First-principles data

Within r2SCAN meta-GGA, Mg on the Al site at the Σ11 (113)[1-10] symmetric tilt grain boundary in L1_2 Al3Sc (solute on the Al site 2.6 Å away from the interface plane, boundary area of 1.11 nm² per solute atom) (remark: not checked against measurements) is found to have a bulk-to-segregation-site energy difference for the solute, substitutional in bulk Al3Sc as reference (negative = exothermic segregation) of 0.00 eV.